Simulation summary

lanthanum ditelluride (space group P4/nmm) by r2SCAN+rVV10 -> volumetric mass density 6.86 g/cm³, decomposition energy ΔEd (compound minus competing phases) -24 meV atom⁻¹, atomisation energy per atom 4.72 eV per atom, DOS at the Fermi level 0.19 per eV per atom; vs experiment: density 6.82 g/cm³ (Fe2As structure)
BaGe2In6 (space group P4/mmm) by DFT (r2SCAN) -> volumetric mass density 6.68 g/cm³, decomposition energy ΔEd (compound minus competing phases) 108 meV atom⁻¹, atomisation energy per atom 2.87 eV per atom, DOS at the Fermi level 0.47 per eV per atom
AgC2ISc4 (space group P2/m) by r2SCAN+rVV10 -> volumetric mass density 5.08 g/cm³, decomposition energy ΔEd (compound minus competing phases) 70 meV atom⁻¹, atomisation energy per atom 5.27 eV per atom, DOS at the Fermi level 0.49 per eV per atom
silicon diiodide (space group P-3m1) by r2SCAN+rVV10 -> volumetric mass density 4.58 g/cm³, decomposition energy ΔEd (compound minus competing phases) 310 meV atom⁻¹, atomisation energy per atom 2.61 eV per atom